Calculations on YNiRuB2 (I-4m2) with r²SCAN yield a field gradient Vzz (Y) of -9.11 ×10²¹ V/m², a field gradient's asymmetry (Y) of 0.00, a field gradient Vzz (Ni) of 2.05 ×10²¹ V/m², a field gradient's asymmetry (Ni) of 0.00, a quadrupole coupling size (Ni) of 8.02 MHz and a highest NQR line (Ni) of 4.01 MHz.
Calculations on Sc$_{4}$Ru$_{2}$RhIn (R$\bar{3}$m) with r²SCAN yield a field gradient Vzz (In) of -1.96 ×10²¹ V/m², a field gradient's asymmetry (In) of 0.00, a quadrupole coupling size (In) of 36.5 MHz and a highest NQR line (In) of 6.09 MHz.
Calculations on La$_{4}$ZnIn$_{2}$ (R$\bar{3}$m) with r²SCAN yield a field gradient Vzz (Zn) of -0.01 ×10²¹ V/m², a field gradient Vzz (In) of 0.44 ×10²¹ V/m², a field gradient's asymmetry (In) of 0.00, a quadrupole coupling size (In) of 8.21 MHz and a highest NQR line (In) of 1.37 MHz.
Calculations on LaSc$_{3}$Fe (Pm$\bar{3}$m) with r²SCAN yield a field gradient Vzz (La) of 0.17 ×10²¹ V/m², a field gradient's asymmetry (La) of 0.00, a quadrupole coupling size (La) of 0.853 MHz, a highest NQR line (La) of 0.183 MHz, a field gradient Vzz (Sc) of -5.64 ×10²¹ V/m² and a field gradient's asymmetry (Sc) of 0.00.
With r²SCAN, we obtain for TaVSn (Cmcm) a field gradient Vzz (Ta) of 19.7 ×10²¹ V/m², a field gradient's asymmetry (Ta) of 0.05, a quadrupole coupling size (Ta) of 1513 MHz, a highest NQR line (Ta) of 324 MHz, a field gradient Vzz (V) of 3.76 ×10²¹ V/m² and a field gradient's asymmetry (V) of 0.38.
Calculations on C$_{2}$H$_{6}$Cd$_{3}$I$_{6}$N$_{2}$O$_{2}$ (Pnnm) with r²SCAN+rVV10 yield a field gradient Vzz (C) of 4.17 ×10²¹ V/m², a field gradient's asymmetry (C) of 0.53, a field gradient Vzz (O) of -11.0 ×10²¹ V/m², a field gradient's asymmetry (O) of 0.84, a quadrupole coupling size (O) of 6.80 MHz and a highest NQR line (O) of 1.84 MHz.
With r²SCAN+rVV10, we obtain for KTlSiTe$_{2}$Se (C2/m) a field gradient Vzz (Si) of -1.72 ×10²¹ V/m², a field gradient's asymmetry (Si) of 0.88, a field gradient Vzz (Se) of 24.6 ×10²¹ V/m² and a field gradient's asymmetry (Se) of 0.05.
Calculations on Sr$_{2}$InNpO$_{6}$ (P2$_{1}$/c) with r²SCAN+U yield a field gradient Vzz (Sr) of -4.93 ×10²¹ V/m², a field gradient's asymmetry (Sr) of 0.20, a quadrupole coupling size (Sr) of 36.4 MHz, a highest NQR line (Sr) of 6.05 MHz, a field gradient Vzz (In) of 2.44 ×10²¹ V/m² and a field gradient's asymmetry (In) of 0.71.
With r²SCAN, we obtain for ScMgAl$_{2}$ (P4/mmm) a field gradient Vzz (Sc) of -0.56 ×10²¹ V/m², a field gradient's asymmetry (Sc) of 0.00, a quadrupole coupling size (Sc) of 2.95 MHz, a highest NQR line (Sc) of 0.633 MHz, a field gradient Vzz (Mg) of 0.47 ×10²¹ V/m² and a field gradient's asymmetry (Mg) of 0.00.
With r²SCAN, we obtain for Ba$_{6}$PdPt$_{2}$Au (R3) a field gradient Vzz (Pd) of -1.62 ×10²¹ V/m², a field gradient's asymmetry (Pd) of 0.00, a quadrupole coupling size (Pd) of 25.9 MHz and a highest NQR line (Pd) of 7.78 MHz.
Calculations on HoPdIn (P$\bar{6}$2m) with r²SCAN yield a field gradient Vzz (In) of -6.11 ×10²¹ V/m², a field gradient's asymmetry (In) of 0.52, a quadrupole coupling size (In) of 114 MHz and a highest NQR line (In) of 18.6 MHz.
Calculations on Ba$_{3}$Te$_{2}$Br (C2/m) with r²SCAN+rVV10 yield a field gradient Vzz (Br) of -1.32 ×10²¹ V/m², a field gradient's asymmetry (Br) of 0.01, a quadrupole coupling size (Br) of 9.87 MHz and a highest NQR line (Br) of 4.93 MHz.